zinc-blende GaP (No. 216), Sn_P center, charge +1, spin 1, about C3v symmetry, nucleus: Ga with 3 P at 2.32 to 2.34 Å and 1 Sn at 2.64 Å, 2.64 Å from the atom with the most spin, mean of 3 alike / PBEsol on HSE06 geometries (remark: the ground state is unsure) / net spin on the atom (in its Voronoi cell): 0.116 electrons
diamond-cubic Ge, Bi_Ge–S_Ge, at the measured lattice, charge 0, spin 1/2, about Cs symmetry, nucleus: Ge with 3 Ge at 2.44 to 2.47 Å and 1 S at 2.67 Å, with the most spin / HSE (remark: this charge is never the stable one; sensitive to the k-mesh) / net spin on the atom (in its Voronoi cell): 0.356 electrons / net s spin on the atom (in its PAW sphere): 0.062 electrons / net p spin on the atom (in its PAW sphere): 0.147 electrons / net d spin on the atom (in its PAW sphere): 0.001 electrons
HfO4Si (No. 141), F_O–N_O, charge +1, spin 1/2, about Cs symmetry, nucleus: Si with 3 O at 1.62 to 1.63 Å and 1 N at 1.74 Å, 1.74 Å from the atom with the most spin / DD-PBE0 on HSE06 geometries / net spin on the atom (in its Voronoi cell): 0.014 electrons
diamond cubic Si (Fd-3m), In on Si's site next to interstitial Ni, charge 0, spin 1/2, about Cs symmetry, nucleus: Si with 4 Si at 2.36 Å, 5.89 Å from the atom with the most spin, mean of 2 alike / r2SCAN on HSE06 geometries / net spin on the atom (in its Voronoi cell): 0.022 electrons
GaInO4Zn (No. 10), Li_Zn–Zn_Ga, Ga and Zn ordered in rows, charge +1, spin 3/2, about C1 symmetry, nucleus: Zn with 5 O at 1.94 to 2.20 Å, part of the defect, 5.18 Å from the atom with the most spin / DD-PBE0 on HSE06 geometries / net spin on the atom (in its Voronoi cell): -0.004 electrons
HfO4Zr (No. 7), W_Hf–v_O, polar orthorhombic phase, Hf and Zr in alternate (001) planes, charge 0, spin 1, on the O site with 2 Hf and 2 Zr at a mean 2.19 Å, about C1 symmetry, nucleus: Zr with 6 O at 2.04 to 2.36 Å, 3.3 Å from the atom with the most spin / DD-PBE0 on HSE06 geometries / net spin on the atom (in its Voronoi cell): -0.006 electrons
baddeleyite (O2Zr), Cl_O–Y_Zr, charge +1, spin 1/2, on the O site with 3 Zr at a mean 2.09 Å, about C1 symmetry, nucleus: Y with 6 O at 2.17 to 2.36 Å and 1 Cl at 2.74 Å, part of the defect, 3.76 Å from the atom with the most spin / r2SCAN on HSE06 geometries (remark: this charge is never the stable one) / net spin on the atom (in its Voronoi cell): -0.001 electrons
beta-N4Si3, Al_Si–B_Si, charge -1, spin 1/2, about Cs symmetry, nucleus: Si with 4 N at 1.71 to 1.78 Å, 1.78 Å from the atom with the most spin / PBEsol on HSE06 geometries / net spin on the atom (in its Voronoi cell): 0.008 electrons
theta-Al2O3 (C2/m), Hf on Al's site next to Mg on Al's site, charge -1, spin 1/2, on the Al site with 6 O at a mean 1.93 Å and the Al site with 6 O at a mean 1.93 Å, about C1 symmetry, nucleus: Hf with 6 O at 2.05 to 2.26 Å, part of the defect and with the most spin / DD-PBE0 on HSE06 geometries / net spin on the atom (in its Voronoi cell): 0.426 electrons
zircon (O4SiZr), N_O center, charge +2, spin 1/2, about C1 symmetry, nucleus: Si with 3 O at 1.59 to 1.60 Å and 1 N at 1.83 Å, 1.83 Å from the atom with the most spin / HSE (remark: a lower, rearranged state exists) / net spin on the atom (in its Voronoi cell): 0.000 electrons / net s spin on the atom (in its PAW sphere): -0.003 electrons / net p spin on the atom (in its PAW sphere): -0.007 electrons / net d spin on the atom (in its PAW sphere): 0.002 electrons
wurtzite AlN (No. 186), Hf_Al–Mg_Al, charge +1, spin 1/2, about Cs symmetry, nucleus: Hf with 5 N at 2.01 to 2.92 Å, part of the defect, 5.03 Å from the atom with the most spin / HSE / net spin on the atom (in its Voronoi cell): 0.002 electrons / net d spin on the atom (in its PAW sphere): 0.002 electrons
3C-CSi (No. 216), C_Si–v_Si, 3C polytype, charge -1, spin 3/2, about Cs symmetry, nucleus: Si with 4 C at 1.83 to 1.94 Å, 3.51 Å from the atom with the most spin, mean of 2 alike / HSE / net spin on the atom (in its Voronoi cell): 0.007 electrons / net s spin on the atom (in its PAW sphere): -0.003 electrons / net p spin on the atom (in its PAW sphere): -0.006 electrons / net d spin on the atom (in its PAW sphere): 0.009 electrons
monoclinic HfO2, S_O–F_i, charge 0, spin 1/2, on the O site with 3 Hf at a mean 2.08 Å, about C1 symmetry, nucleus: Hf with 7 O at 2.10 to 2.25 Å and 1 S at 2.55 Å, 2.55 Å from the atom with the most spin / PBEsol on HSE06 geometries (remark: this charge is never the stable one) / net spin on the atom (in its Voronoi cell): 0.000 electrons
A-La2O3, Ti_La center, charge 0, spin 1/2, about Cs symmetry, nucleus: La with 7 O at 2.34 to 2.73 Å, 3.42 Å from the atom with the most spin, mean of 2 alike / HSE / net spin on the atom (in its Voronoi cell): 0.001 electrons / net f spin on the atom (in its PAW sphere): 0.001 electrons
zinc-blende GeSi, Co_i center, an ordered alloy, charge +1, spin 1, about Td symmetry, nucleus: Ge with 4 Si at 2.40 to 2.44 Å and 1 Co at 2.81 Å, 2.81 Å from the atom with the most spin, mean of 6 alike / PBEsol on HSE06 geometries / net spin on the atom (in its Voronoi cell): 0.008 electrons
beta-Ga2O3 (No. 12), Ge_Ga–Mg_Ga, charge +1, spin 1/2, on the Ga site with 4 O at a mean 1.84 Å and the Ga site with 6 O at a mean 2.00 Å, about C1 symmetry, nucleus: Ga with 4 O at 1.82 to 1.91 Å, 3.27 Å from the atom with the most spin / PBEsol on HSE06 geometries / net spin on the atom (in its Voronoi cell): -0.002 electrons
cubic O3Y2 (No. 206), Bi_Y center, charge -1, spin 1/2, on the Y site with 6 O at a mean 2.28 Å, about C3 symmetry, nucleus: Y with 6 O at 2.19 to 2.38 Å, 3.56 Å from the atom with the most spin, mean of 3 alike / HSE (remark: this charge is never the stable one) / net spin on the atom (in its Voronoi cell): 0.001 electrons / net p spin on the atom (in its PAW sphere): 0.002 electrons / net d spin on the atom (in its PAW sphere): 0.001 electrons
zinc-blende AsGa, B_Ga–H_i, charge 0, spin 1/2, about C3v symmetry, nucleus: Ga with 4 As at 2.43 to 2.45 Å, 2.43 Å from the atom with the most spin, mean of 3 alike / r2SCAN on HSE06 geometries / net spin on the atom (in its Voronoi cell): 0.005 electrons
α-quartz SiO2 (P3221), N on O's site next to S on O's site, charge 0, spin 1/2, about C1 symmetry, nucleus: Si with 2 O at 1.61 to 1.62 Å, 1 N at 1.68 Å and 1 S at 2.09 Å, 1.68 Å from the atom with the most spin / HSE / net spin on the atom (in its Voronoi cell): -0.003 electrons / net s spin on the atom (in its PAW sphere): -0.004 electrons / net p spin on the atom (in its PAW sphere): -0.009 electrons / net d spin on the atom (in its PAW sphere): 0.007 electrons
antiferrodistortive O3SrTi, Ru_Ti center, charge +2, spin 1, about C1 symmetry, nucleus: Ru with 6 O at 1.86 to 1.97 Å, part of the defect and with the most spin / HSE (remark: some of the distortion may be the host's own) / net spin on the atom (in its Voronoi cell): 1.301 electrons / net s spin on the atom (in its PAW sphere): 0.005 electrons / net p spin on the atom (in its PAW sphere): 0.003 electrons / net d spin on the atom (in its PAW sphere): 1.299 electrons
bixbyite In2O3, C_O–F_O, charge 0, spin 1/2, about C1 symmetry, nucleus: F with 2 In at 2.16 to 2.19 Å, part of the defect, 3.0 Å from the atom with the most spin / PBEsol on HSE06 geometries (remark: this charge is never the stable one) / net spin on the atom (in its Voronoi cell): 0.005 electrons
rutile O2Sn, Sb_Sn–Zn_Sn, charge +1, spin 1, about C1 symmetry, nucleus: Sn with 6 O at 2.00 to 2.16 Å, 2.16 Å from the atom with the most spin, mean of 2 alike / r2SCAN on HSE06 geometries / net spin on the atom (in its Voronoi cell): -0.007 electrons
wurtzite GaN (No. 186), W_Ga center, charge +2, spin 1/2, about Cs symmetry, nucleus: W with 4 N at 1.91 to 1.94 Å, part of the defect and with the most spin / PBEsol on HSE06 geometries / net spin on the atom (in its Voronoi cell): 0.630 electrons